When rubidium zinc antimonide (RbZnSb) (#187) is calculated with TASK, the mh* (harmonic average over directions) is 0.153 m_0.
When Sn3SeS5 (P3m1) is calculated with rVV10, the mh* (harmonic average over directions) is 0.593 m_0, the GH is 20.04 GPa, the aggregate Young's modulus Y (VRH) is 50.74 GPa, the elastic stiffness constant C11 is 110.7 GPa and the elastic stiffness constant C12 is 32.41 GPa.
When LiBa₄AgC₂O₁₀ (#121) is calculated with HSE06 (remark: doubtful), the mh* (harmonic average over directions) is 2.027 m_0.
We ran PBEsol on sodium tantalum fluoride (NaTaF₆) (#132) and found that its mh* (harmonic average over directions) is 4.845 m_0, its elastic stiffness constant C11 is 45.99 GPa, its elastic stiffness constant C12 is 17.03 GPa, its elastic stiffness constant C13 is 14.80 GPa and its elastic stiffness constant C33 is 38.17 GPa.
When cesium iron fluoride (CsFeF₆) (#166) is calculated with WC, the mh* (harmonic average over directions) is 5.896 m_0, the elastic stiffness constant C11 is 21.61 GPa, the elastic stiffness constant C12 is 8.83 GPa, the elastic stiffness constant C13 is 5.60 GPa, the elastic stiffness constant C33 is 30.79 GPa and the elastic stiffness constant C44 is -0.86 GPa.
When strontium tin selenide (SrSnSe₂) (#8) is calculated with vdW-DF, the mh* (harmonic average over directions) is 0.183 m_0.
When Ba₃SrAsSbBr₂ (#6) is calculated with r2SCAN (remark: doubtful), the mh* (harmonic average over directions) is 0.759 m_0.
We ran PBEsol on ordered BeMgS₀.₅Te₁.₅ (#115) (remark: doubtful) and found that its mh* (harmonic average over directions) is 0.542 m_0.
When potassium silver zinc sulfide (KAgZnS₂) (#13) is calculated with r2SCAN, the mh* (harmonic average over directions) is 0.607 m_0.
We ran mBJ on ordered Sc₀.₂₅Ga₀.₂₅Al₀.₅N (#10) and found that its mh* (harmonic average over directions) is 0.659 m_0.
When Na₂CdHfSe₂Te₂ (#42) is calculated with r2SCAN+D3(BJ) (remark: doubtful), the mh* (harmonic average over directions) is 0.916 m_0.
We ran r2SCAN+rVV10 on calcium yttrium tin oxide (CaY₂SnO₆) (#146) (remark: doubtful) and found that its mh* (harmonic average over directions) is 2.340 m_0.
When cesium magnesium arsenide (CsMgAs) (#12) is calculated with TASK, the mh* (harmonic average over directions) is 0.693 m_0.
When SnSi9 (I-4) is calculated with TASK, the mh* (harmonic average over directions) is 0.202 m_0.
When ordered K₂Se₀.₅S₂.₅ (#8) is calculated with r2SCAN+D4 (remark: doubtful), the mh* (harmonic average over directions) is 2.418 m_0.
We ran r2SCAN on rubidium gold iodide (Rb₂AuI) (#166) (remark: doubtful) and found that its mh* (harmonic average over directions) is 4.349 m_0.